Calculated properties

Crystal & Symmetry & Method & Bulk modulus [GPa] \\
\hline
LiAgTeBr$_{6}$ & R3, rhombohedral & rVV10 & 20 \\
Zr$_{5}$Al & Cmmm, orthorhombic & PET-MAD-S 1.6 (machine-learned potential) & 84 \\
Y$_{6}$P$_{3}$TeS$_{2}$ & C2/m, monoclinic & PET-OMAD-S (machine-learned potential) & 88 \\
Sr$_{4}$PbTeSe$_{4}$ & I4/m, tetragonal & SevenNet-l3i5 (machine-learned potential) & 37 \\
MgNi$_{2}$Al & P4/mmm, tetragonal & HISS & 124 \\
Zr$_{2}$RhP & Amm2, orthorhombic & PET-OMat-S (machine-learned potential) & 152 \\
Cs$_{4}$Ag$_{2}$CuAuTe$_{4}$ & Imm2, orthorhombic & r²SCAN & 28 \\
Sr$_{2}$AgO$_{4}$ & I4/mmm, tetragonal & LDA & 126 \\